O-back-bonded Si dangling bond (two Si neighbours plus one O) near SiO<sub>2</sub> on Si(001), model 3, 0.7 Å into the Si from interface 2, total charge 0, reaction: Si-H + H′2 → Si-H′ + HH′; DFT (r2SCAN) (remark: one path at one site in one model; the products have a lower arrangement; the same calculation in HSE06 missed its lab check); energy of the final state relative to the neutral passivated site alone and H2 in the gas 0.86 eV